Simulation summary

Formula	Symmetry	Case	Theory	Remark	Result
DyIBr	P21/m	lattice fixed to that of LaIBr	r²SCAN+D3(BJ)	-	density of states within about 0.2 eV of the Fermi level 1.438 states/eV per atom; spin polarisation near the Fermi level -70.70 %; largest spin moment on one atom 4.172 μB
CuSb2Se6	C2/m	-	rev-vdW-DF2	-	density of states within about 0.2 eV of the Fermi level 0.456 states/eV per atom
Pd5Ni	C2/m	lattice fixed to that of Pd5Au	PBEsol	-	density of states within about 0.2 eV of the Fermi level 1.737 states/eV per atom; spin polarisation near the Fermi level -60.19 %; largest spin moment on one atom 1.020 μB
Li8Ge	I4/mmm	-	PBEsol	-	density of states within about 0.2 eV of the Fermi level 0.329 states/eV per atom; elastic constant C11 46.51 GPa; elastic constant C12 5.15 GPa; elastic constant C13 9.01 GPa; elastic constant C33 57.48 GPa; elastic constant C44 15.89 GPa
Sc4Ni3In	R-3m	lattice fixed to that of Sc4Pd3In	AM05	-	density of states within about 0.2 eV of the Fermi level 0.712 states/eV per atom
Sc5PtAg4	P4/mmm	-	WC	doubtful	density of states within about 0.2 eV of the Fermi level 0.863 states/eV per atom
ordered In1.5Al0.5NAs	Cm	-	PBEsol	-	density of states within about 0.2 eV of the Fermi level 0.060 states/eV per atom
Au4Bi3Sb	I4/mmm	-	PBEsol	-	density of states within about 0.2 eV of the Fermi level 0.487 states/eV per atom
Ca2Au4AgSn3	P-4m2	lattice fixed to that of Sr2Au4AgSn3	HSE06	-	density of states within about 0.2 eV of the Fermi level 0.298 states/eV per atom
In7Te	Fm-3m	-0.8% uniaxial strain along [111]	r²SCAN	doubtful: the k-mesh, or the interpolation on it, may be too coarse	density of states within about 0.2 eV of the Fermi level 0.349 states/eV per atom; energy relative to the unstrained cell 0.278 meV/atom; uniaxial stress, positive in tension -0.426 GPa
PbSnZn2Te4	R3m	-	LDA	-	density of states within about 0.2 eV of the Fermi level 0.162 states/eV per atom
Y3O	R-3c	-	vdW-DF2	-	density of states within about 0.2 eV of the Fermi level 1.063 states/eV per atom
Ni2Ge	P63/mmc	-	MS2	-	density of states within about 0.2 eV of the Fermi level 0.605 states/eV per atom
NiCuPt	Imma	pressure: 4.5 GPa	BLYP	-	density of states within about 0.2 eV of the Fermi level 1.200 states/eV per atom; spin polarisation near the Fermi level -57.76 %; largest spin moment on one atom 0.450 μB
Pt3Cu4Sn	C2/m	lattice fixed to that of Pt3Pd4Sn	r²SCAN	-	density of states within about 0.2 eV of the Fermi level 0.332 states/eV per atom
Ru2HfGe2	I4/mmm	-	HSE06	-	density of states within about 0.2 eV of the Fermi level 0.237 states/eV per atom
Lu3Co2Zn	P4/mmm	lattice fixed to that of Y3Co2Zn	PBEsol+SOC	-	density of states within about 0.2 eV of the Fermi level 0.578 states/eV per atom; largest spin moment on one atom 0.576 μB; largest orbital moment on one atom, in size 0.052 μB
PtAu5	P-62m	-3% uniaxial strain along [1-100]	r²SCAN	-	density of states within about 0.2 eV of the Fermi level 0.307 states/eV per atom; uniaxial stress, positive in tension -5.236 GPa
Mn2CuC	R-3m	lattice fixed to that of Mn2ZnC	optB86b-vdW	-	density of states within about 0.2 eV of the Fermi level 0.564 states/eV per atom; mean Fermi velocity 2.764 10⁵ m/s; spin polarisation near the Fermi level -13.51 %; largest spin moment on one atom 2.478 μB
Ni2PdIn2	P3m1	-	r²SCAN-L	-	density of states within about 0.2 eV of the Fermi level 0.559 states/eV per atom
SnReS4	P3m1	-	rVV10	-	density of states within about 0.2 eV of the Fermi level 0.352 states/eV per atom; shear modulus (Hill average) 20.72 GPa; Young's modulus (Hill average) 54.49 GPa; Poisson's ratio (Hill average) 0.315
VCrPt6	P4/mmm	-	BEEF-vdW	-	density of states within about 0.2 eV of the Fermi level 1.022 states/eV per atom; spin polarisation near the Fermi level 55.98 %; largest spin moment on one atom 3.026 μB
Ti5Ru3	Im-3m	-	HSE12s	-	density of states within about 0.2 eV of the Fermi level 0.369 states/eV per atom; spin polarisation near the Fermi level 25.49 %; shear modulus (Hill average) 105.1 GPa; Young's modulus (Hill average) 269.7 GPa; elastic constant C11 393.0 GPa; elastic constant C12 114.3 GPa
NbAg5	P4/mmm	lattice fixed to that of ZrAg5	HSE06	-	density of states within about 0.2 eV of the Fermi level 0.487 states/eV per atom
Ba3N2	P-3m1	-	PBEsol	-	density of states within about 0.2 eV of the Fermi level 0.604 states/eV per atom
CoPdGe2Si2	R-3m	-	r²SCAN	-	density of states within about 0.2 eV of the Fermi level 0.221 states/eV per atom
Ir7RhNi2	P3m1	+3% [0001] uniaxial strain	HSE06	doubtful: the average over energy may be far from the value at the Fermi level itself, and can even change the other way	density of states within about 0.2 eV of the Fermi level 0.911 states/eV per atom
ZrNiCuSi2	I-4m2	-	AM05	-	density of states within about 0.2 eV of the Fermi level 0.275 states/eV per atom
Ta7Co	Im-3m	lattice fixed to that of V7Co	HISS	-	density of states within about 0.2 eV of the Fermi level 0.489 states/eV per atom; spin polarisation near the Fermi level 12.57 %; largest spin moment on one atom 1.319 μB
MAX-phase V2GaC	-	+0.5% [1-100] uniaxial strain	r²SCAN+rVV10	-	density of states within about 0.2 eV of the Fermi level 0.560 states/eV per atom; energy relative to the unstrained cell 0.271 meV/atom; uniaxial stress, positive in tension 1.498 GPa
Ta3PdIr2	P4/mmm	-	PBEsol	-	density of states within about 0.2 eV of the Fermi level 0.726 states/eV per atom; shear modulus (Hill average) 112.5 GPa; Young's modulus (Hill average) 296.3 GPa; elastic constant C11 467.1 GPa; elastic constant C12 140.4 GPa; elastic constant C13 189.3 GPa
CrSn4C5	P3m1	-	r²SCAN+SOC	-	density of states within about 0.2 eV of the Fermi level 0.123 states/eV per atom; largest spin moment on one atom 2.360 μB; largest orbital moment on one atom, in size 0.025 μB